Simulation summary

compound	space group	system	theory	remark	result
Zn4MnZr	#216	-	PBEsol+DMFT	-	largest screened d-shell local moment in the paramagnetic phase 2.036 Bohr magnetons; largest equal-time local magnetic moment of any d shell 2.772 Bohr magnetons
Co	#223	-	PBEsol	without LO-TO splitting	highest Γ-point phonon frequency 402 cm⁻¹
Si2CGe	Fmm2	-	PBEsol	-	electronic density of states near the Fermi level (within about 0.2 eV) 0.077 states/eV per atom; Hill-averaged shear modulus GH 64.74 GPa; VRH Young's modulus 163.0 GPa; νH 0.259; hardness (Vickers, empirical estimate) 9.776 GPa; longitudinal wave speed cL in a polycrystal 7.441 km/s
GaPdLa	#12	-	r2SCAN+rVV10	-	electronic density of states near the Fermi level (within about 0.2 eV) 0.615 states/eV per atom
Al2InScN4	#12	-	AM05	-	theoretical lowest direct bandgap 2.054 eV
HfSeTe	#156	P = 3 GPa	BEEF-vdW	-	volume 26.4 Å3/atom
TiMoN2	Amm2	on the lattice of WMoN2	LDA	-	electronic density of states near the Fermi level (within about 0.2 eV) 0.241 states/eV per atom
Zn2Pb2S3Te	#6	-	HSE06	-	formation energy from the elements -0.62 eV/atom
ZrRaO3	#221	-	r2SCAN+D3(BJ)-ATM	-	total (electronic + ionic) dielectric constant 45.5
ZnLiZrSc	#99	-	PBEsol+SOC	-	electronic density of states near the Fermi level (within about 0.2 eV) 1.098 states/eV per atom
ordered Ga0.5Al0.5O	#166	uniaxially strained by +1.2% along [1-100]	HSE06	doubtful	theoretical energy band gap 0.74 eV
BeCd3Te3Se	R3m	-	PET-OMAD-S (machine-learned potential)	-	formation energy from the elements -0.40 eV/atom